DFT results

With rev-vdW-DF2, we obtain for the transition state for diffusion of C into the TiN(100) surface (C at 1.4 at./nm², between its strongest binding sites on the surface and within 2.15 Å below it) a signed vertical distance of C above the clean slab's top atoms of 1.51 Å, a C–N NN distance of 1.21 Å, a C–Ti NN distance of 2.26 Å and a Bader charge of the carbon atom of 0.54 e.

Calculations on the transition state for diffusion of C into the Si-terminated C49-TiSi2(021) surface (axes a < c < b, 1.2 C atoms/nm², between its most stable site on the surface and that up to 2.37 Å deep) with rev-vdW-DF2 (remark: the real surface would probably be partly covered by its own adatoms) yield a signed vertical distance of C above the clean slab's top atoms of -0.01 Å, a C–Si NN distance of 1.89 Å, a C–Ti NN distance of 2.02 Å and a Bader charge of the carbon atom of -1.48 e.